Calculations on the Cs-Rb-Zn-Bi compound CsRbZn2Bi2 (space group P4mm) with PBEsol yield a formation energy per atom of -0.25 eV atom⁻¹.

With PET-OMat-S (machine-learned potential), we obtain for RhC6N6H3 (space group P-31m) a formation energy per atom of 0.18 eV atom⁻¹.